[r2SCAN] Ni₂Si₂YZr (space group P6̄m2, no. 187): crystallographic density D_x = 5.93 g/cm^3, energy above the convex hull of competing phases = 16 meV atom⁻¹, cohesion energy = 5.61 eV per atom, electronic density of states at the Fermi level N(E_F) = 0.45 per eV per atom
[PBEsol] HfMoMn4 (space group F-43m): calculated electronic band gap = 0.00 eV
[r2SCAN+U] Mn₂O₅Y₂ (space group C2/m, no. 12): crystallographic density D_x = 4.67 g/cm^3, energy above the convex hull of competing phases = 80 meV atom⁻¹
[r2SCAN] FeO (space group I4̄m2, no. 119): net spin moment = 0.00 μB/atom
[r2SCAN+rVV10] AgAsSe₃ (space group Pna2₁, no. 33): V/N = 27.1 Å^3/atom
[r2SCAN] Ta3N4 (space group C2/c): net spin moment = 0.00 μB/atom
[r2SCAN+U] MnO₄Ti(021) slab (space group Pmn2₁, no. 31) (remark: may be polar): surface energy = 1.13 J/m2
[r2SCAN] In₂N₄Zn₃ (space group P3m1, no. 156): E_f = -0.05 eV per atom